1. NaMnSb [P4/nmm], transition: Néel: r²SCAN+rVV10 fit to orders, mean field T_N^MF (total-energy mapping) 1095 K